Simulation summary

Within DD-PBE0 on HSE06 geometries, a Ge_Si-Zn_Si pair in diamond cubic Si (charge -1, spin 1/2, about Cs symmetry, nucleus: Ge with 3 Si at 2.38 to 2.39 Å and 1 Zn at 2.55 Å, part of the defect and with the most spin) (remark: sensitive to the k-mesh; the isotropic part lacks core polarization) is found to have an isotropic ⁷³Ge hyperfine coupling a of -45.8 MHz and an axial ⁷³Ge hyperfine coupling b (A∥ = a + 2b) of -15.3 MHz.
Within HSE06, Ge on Si's site next to interstitial O in alpha-quartz SiO2 [P3221] (charge +2, spin 1, about C1 symmetry, nucleus: Ge with 4 O at 1.69 to 1.91 Å, part of the defect, 3.3 Å from the atom with the most spin) (remark: the isotropic part lacks core polarization) is found to have an isotropic ⁷³Ge hyperfine coupling a of 0.24 MHz and an axial ⁷³Ge hyperfine coupling b (A∥ = a + 2b) of -0.07 MHz.
Within HSE06, a F_O-V_Ge pair in rutile GeO₂ [P4₂/mnm, tetragonal] (charge -2, spin 1/2, about Cs symmetry, nucleus: Ge with 6 O at 1.75 to 1.98 Å, 4.32 Å from the atom with the most spin) (remark: the isotropic part lacks core polarization) is found to have an isotropic ⁷³Ge hyperfine coupling a of 1.26 MHz and an axial ⁷³Ge hyperfine coupling b (A∥ = a + 2b) of 0.01 MHz.
Within HSE06, B on Ge's site next to a vacancy of Ge in diamond-cubic Ge [Fd-3m] (at the measured lattice, charge 0, spin 1/2, about Cs symmetry, nucleus: Ge with 3 Ge at 2.47 to 2.54 Å, 3.61 Å from the atom with the most spin, mean of 2 alike) (remark: sensitive to the k-mesh; rough, as it's sensitive to the k-mesh; the isotropic part lacks core polarization) is found to have an isotropic ⁷³Ge hyperfine coupling a of -34.2 MHz and an axial ⁷³Ge hyperfine coupling b (A∥ = a + 2b) of -1.15 MHz.
Within PBEsol on HSE06 geometries, a B_Si-V_Si pair in zincblende Si₀.₅Ge₀.₅ (an ordered alloy, charge -1, spin 1, about Cs symmetry, nucleus: Ge with 3 Si at 2.42 Å, with the most spin) (remark: the isotropic part lacks core polarization) is found to have an isotropic ⁷³Ge hyperfine coupling a of -84.9 MHz and an axial ⁷³Ge hyperfine coupling b (A∥ = a + 2b) of -5.00 MHz.
A Ge_Ga-V_Ga pair in β-Ga₂O₃ [C2/m, monoclinic] (charge -1, spin 1/2, on the Ga site with 4 O at a mean 1.84 Å and the Ga site with 4 O at a mean 1.84 Å, about Cs symmetry, nucleus: Ge with 6 O at 1.84 to 1.95 Å, part of the defect, 3.82 Å from the atom with the most spin) was studied in PBEsol on HSE06 geometries (remark: this charge is never the stable one; the isotropic part lacks core polarization), where its isotropic ⁷³Ge hyperfine coupling a equals 1.72 MHz and its axial ⁷³Ge hyperfine coupling b (A∥ = a + 2b) equals -0.05 MHz.